* Cu2CN2 [No. 139]: DFT (r2SCAN) density 4.56 g/cm³, cohesive energy 4.62 eV/atom
* MgHgTe2 [No. 160], C in an interstitial position: the study of a defect (r2SCAN+rVV10, against HSE06's band edges) defect's formation energy in mid-gap, under the growth that favours it 4.80 eV, interstitial's formation energy in mid-gap, from its element 4.80 eV
* Zr8C3N4 [No. 139]: DFT (r2SCAN) density 6.83 g/cm³, energy above competing phases 2 meV/atom, cohesive energy 7.35 eV/atom, states at Fermi level 0.16 per eV per atom
* (010) CoPdGe2 surface [No. 26]: DFT (r2SCAN) surface energy 1.53 J/m²
* MoTc2B [Cmcm], (131) surface: DFT (r2SCAN) work function 4.53 eV
* CdZnS2 [No. 122]: DFT (r2SCAN) density 4.51 g/cm³, energy above competing phases 8 meV/atom, cohesive energy 3.00 eV/atom
* Bi3O2S3 [No. 139]: hybrid DFT (HSE06) computed band gap 0.87 eV
* (015) TiW2Re surface [No. 71]: DFT (r2SCAN) surface energy 3.61 J/m²
* K2BaTa2O7 [No. 139]: r2SCAN+rVV10 volume 14.6 Å³ per atom
* MgPo [F-43m]: r2SCAN+rVV10 net moment 0.00 μB per atom
* HfTiO4 [No. 2], neutral vacancy on the O sublattice: DFT (r2SCAN) change of the net moment by a vacancy 0.00 μB
* (001) Y4Pb2C surface [No. 139]: DFT (r2SCAN) surface energy 0.61 J/m²
* BaCaNb4N8 [No. 162]: DFT (r2SCAN) energy of formation -1.23 eV per atom
* pyrochlore Eu2Ru2O7: DFT (r2SCAN) bulk modulus 181 GPa
* CaBi4O9 [No. 13]: hybrid DFT (HSE06) computed least direct gap 2.37 eV
* MgCdZn2S4 [Pc]: r2SCAN+rVV10 volume 21.4 Å³ per atom
* CoIn8(PF6)7F6 [No. 2]: DFT (r2SCAN) bulk modulus 16 GPa
* SmBi2O4Br [No. 123], S substitutional on Br: r2SCAN, against HSE06's band edges (remark: 4f levels left out) defect's acceptor level, above the valence-band top 1.12 eV, defect's deepest level, from the nearer band edge 1.08 eV
* (102) LaZn2PN4 surface [No. 121]: DFT (r2SCAN) ionization potential 4.22 eV
* Zr2CdAl [No. 123]: DFT (r2SCAN) energy of formation -0.34 eV per atom
* Bi5Ta3O15 [Pnc2]: r2SCAN+rVV10 density 9.41 g/cm³, energy above competing phases 27 meV/atom, cohesive energy 5.71 eV/atom
* (211) Mn3FeGe2 surface [No. 38]: DFT (r2SCAN) surface energy 1.19 J/m²
* Hf6FeGa2 [No. 189]: DFT-PBEsol shear modulus 60 GPa, Young's modulus 155 GPa
* GaZr4N3 [No. 194], compare: mixture: PBEsol against the same mixture relaxed again energy in PBEsol above the mixture of its competing phases 7 meV per atom